DFT results

Task: estimate the DFT (PBEsol) result for Be2ZnCdTe4 [Pc, monoclinic].
Answer: S-wave velocity of the polycrystalline material 2.182 km s⁻¹ and elastic Debye temperature θD 244.3 K

Task: estimate the r2SCAN meta-GGA result for Cd3Hg2Se5 [R3m] (+0.5% biaxial strain in the (10-10) plane).
Answer: lowest q = 0 optical phonon frequency ν_opt (minus sign if imaginary) 17.28 1/cm

Task: estimate the r2SCAN meta-GGA result for MgAl2SeS3 [Cm, monoclinic].
Answer: avg. distance from Se to its 3 NNs 2.451 Å and avg. distance from S to its 3 NNs 2.332 Å

Q: What does HSE06 hybrid DFT give for Sr6Bi3IBr2 [C2/m, monoclinic]?
A: The calculated bandgap energy is 1.3 eV.